Computed values

When monoclinic NbO8Pr2Ta (C2, No. 5) is calculated with DFT-HSE06, the volume is 13.5 Å³ per atom.

When orthorhombic CoErSi (Pnma, No. 62) is calculated with DFT-r2SCAN, the volume is 16.2 Å³ per atom.

When trigonal AuIn4Te2 (P-3m1, No. 164) is calculated with r2SCAN+rVV10, the volume is 28.3 Å³ per atom.

When tetragonal Ba3CaGe4H4Rh4 (P4/mmm, No. 123) is calculated with DFT-r2SCAN, the volume is 19.8 Å³ per atom.

We ran revTPSS on tetragonal Co4GaMn2Sc (P4/mmm, No. 123) and found that its volume is 12.0 Å³ per atom.

We ran r2SCAN+D4 on trigonal AlBiTe3Y (P-3m1, No. 164) and found that its volume is 34.9 Å³ per atom.

We ran r2SCAN+rVV10 on trigonal Nb2Ti (P-3m1, No. 164) and found that its volume is 17.5 Å³ per atom.

We ran r2SCAN+U on Cs5NiO4 (Pbca) and found that its volume is 26.6 Å³ per atom.

When trigonal Cl2MgS2Se4Sn3 (P-3m1, No. 164) is calculated with r2SCAN+rVV10, the volume is 24.7 Å³ per atom.

We ran DFT-r2SCAN on orthorhombic CLa2N10Si6Th (Cmm2, No. 35) and found that its volume is 12.7 Å³ per atom.

We ran DFT-HSE06 on CsScTe2 (R-3m) and found that its volume is 36.0 Å³ per atom.

We ran r2SCAN+rVV10 on TaNb2Ga2 (P4/mbm) and found that its volume is 16.5 Å³ per atom.

We ran DFT-r2SCAN on orthorhombic Cu4Te3 (Pmmn, No. 59) and found that its volume is 20.8 Å³ per atom.

We ran DFT-r2SCAN on rhombohedral BBe3Ni2 (R-3m, No. 166) and found that its volume is 7.8 Å³ per atom.

When orthorhombic CrLiO4Pd (Imma, No. 74) is calculated with r2SCAN+U, the volume is 10.5 Å³ per atom.

We ran DFT-r2SCAN on rhombohedral O6Pb2TiZr (R3m, No. 160) and found that its volume is 13.5 Å³ per atom.